DFT results

NH₃ on bare C54-phase TiSi₂(001) (adsorbed without dissociation, 0.64/nm²) was studied in r2SCAN+rVV10 (remark: the thin slab distorts; the surface is metastable, as it has a lower form), where its shortest bond from adsorbate N to surface Ti equals 2.24 Å and its largest change in N-H bond length on adsorption equals 0.003 Å. SiMe2(NMe2)2 adsorbed on TiN(111), with a full layer of O in the places of the next N (adsorbed without dissociation, 1.08/nm²) was studied in vdW-DF2 (remark: an idealized termination; a bond of the surface opens), where its shortest bond from adsorbate N to surface Ti equals 2.34 Å. NH3 adsorbed on bare Ti(0001) (coverage 0.84 per nm², intact) was studied in r2SCAN+rVV10 (remark: the slab's magnetism is unchecked; the slab's magnetism is probably much exaggerated), where its shortest bond from adsorbate N to surface Ti equals 2.26 Å and its largest change in N-H bond length on adsorption equals 0.003 Å. Within r2SCAN+rVV10, HNMe2 adsorbed on fluorinated anatase TiO2(101), with 5.2 terminal F and 5.2 bridging F per nm² (adsorbed without dissociation, 0.86/nm²) is found to have a shortest bond from adsorbate N to surface Ti of 2.27 Å, a largest change in C-N bond length on adsorption of 0.028 Å and a largest change in C-H bond length on adsorption of -0.012 Å.